Computed values

## YPa2S3 (I4/mmm)
r2SCAN results
Pa atomic magnetic moment μ(Pa): 0.18 μB